At the LAK on r²SCAN geometries level, a Ga atom (bonded to 4 O at 1.81 to 1.86 Å) (the 3rd highest in coupling of 3 such) in amorphous InGaZnO4 with a low mass density of 5.53 g cm⁻³ (defect-free, quenched sample 1) (remark: such values missed their lab check; a learned potential made the glass) shows a ⁷¹Ga quadrupolar coupling constant C_Q of 10.1 MHz.